Computed values

an O vacancy with added H near the interface of amorphous La2O3 on amorphous HfO2, 0.5 Å into the amorphous HfO2 from interface 1 | HSE06 (remark: one site in one model; a lower structure may be missing; the passivant doesn't stay bonded at the defect; includes a wider rearrangement of the stack; not checked against measurements) | binding energy of H relative to interstitial H at 3.5 Å into the amorphous HfO2, positive for bound, EF at the a-La2O3 VBM: 0.81 eV